* gaseous FeCpH(CO)2⁻, doublet, anion of: dicarbonyl(cyclopentadienyl)hydridoiron: ωB97X-D3(BJ) Hirshfeld charge on the Fe atom -0.06 e, Hirshfeld charge on the cyclopentadienyl ligand -0.39 e, Hirshfeld charge on the lone H on the central Fe -0.10 e, Hirshfeld charge on each carbonyl ligand -0.23 e, Hirshfeld spin population on the Fe atom 0.86, Hirshfeld spin population on the cyclopentadienyl ligand 0.14
* the gas-phase ligand exchange Rh(CH2CHCH2)3 + SiH(CH3)3 → RhH(CH2CHCH2)2 + Si(CH2CHCH2)(CH3)3: transition-state theory with Eckart tunneling on ωB97M-V//ωB97X-D3(BJ) (remark: not checked against measurements) log10 of the rate constant in cm³ molecule⁻¹ s⁻¹ (100 °C, high-pressure limit) -33.3, log10 of the rate constant in cm³ molecule⁻¹ s⁻¹ (200 °C, high-pressure limit) -29.6, log10 of the rate constant in cm³ molecule⁻¹ s⁻¹ (300 °C, high-pressure limit) -27.2, log10 of the rate constant in cm³ molecule⁻¹ s⁻¹ (400 °C, high-pressure limit) -25.4
* amorphous 4:1:1 indium-gallium-zinc oxide, In atom (bonded to 6 O; 3.27 Å from the defect) at interstitial H (charge -1; as H on metal; nearest metals In at 1.8 Å, In at 1.9 Å, Zn at 3.1 Å, In at 3.3 Å and Ga at 3.3 Å): r2SCAN (remark: such values missed their lab check, which had only other elements; a learned potential made the glass; usually not the lowest form at this charge) quadrupole coupling C_Q of ¹¹⁵In -116 MHz, field-gradient asymmetry η 0.46
* fluorinated (0001)-oriented alpha-phase Al$_2$O$_3$, fluorine areal density 15.3×10¹⁴ cm⁻², ligand transfer F* + AlCl(CH3)2 → Cl* + AlF(CH3)2, which hands Cl to a top Al atom (originally bonded to 3 O and 3 F; already with 2 Cl in place of as many F), 1.37 nm^2 surface supercell: HSE06-D3(BJ)//r²SCAN+rVV10 (remark: r2SCAN+rVV10 missed its lab check on barriers; a lower path may exist; a surface atom is also pulled from its site; the product has a lower form) overall barrier (largest rise from any state to a later one, desorption included) 2.30 eV
* Al3Sc (space group Pm-3m), Al vacancy: PBEsol (remark: the same calculation in r2SCAN missed its lab check on diffusion in compounds) effective formation energy (stoichiometric crystal at 300 °C) 1.29 eV
* an isolated pair of neutral Cd and Tl atoms, lowest electronic state found, relative to the separate atoms: scalar-relativistic LDA (remark: not checked against measurements; lacks spin-orbit coupling, which matters here) interaction energy (1.2 Å apart) 139.9 eV, interaction energy (1.3 Å apart) 91.41 eV, interaction energy (1.4 Å apart) 59.76 eV, interaction energy (1.5 Å apart) 39.07 eV, interaction energy (1.6 Å apart) 25.32 eV, interaction energy (1.8 Å apart) 10.41 eV
* wurtzite zinc monoxide, point defect P$_{\mathrm{O}}$, charge q = 0, spin moment 1 μ$_B$, orientationally averaged: HSE06 (partly with r²SCAN force constants) + T-matrix and Boltzmann transport (remark: the same calculation in r2SCAN missed its lab check; leaves out scattering by the defect's spin or reorientation; the change in the bonds probably reaches beyond the atoms calculated) lattice thermal conductivity at 300 K (1e17 defects/cm³) 54.1 W/(m K), lattice thermal conductivity at 300 K (1e18 defects/cm³) 53.3 W/(m K), lattice thermal conductivity at 300 K (1e19 defects/cm³) 47.6 W/(m K), lattice thermal conductivity at 300 K (1e20 defects/cm³) 29.4 W/(m K), lattice thermal conductivity at 300 K (1e21 defects/cm³) 10.9 W/(m K)
* elemental ruthenium (space group P6$_3$/mmc), molybdenum solute on a ruthenium site at an edge ⟨a⟩ dislocation on the basal plane, dislocation with 1/3⟨11-20⟩ Burgers vector on the (0001) slip plane, line parallel to ⟨1-100⟩, supercell length 9.3 Å per defect along the line: RPBE on PBEsol geometries (remark: the same calculation in r2SCAN missed its lab check in other metals) binding energy to the dislocation (positive if they attract) 0.36 eV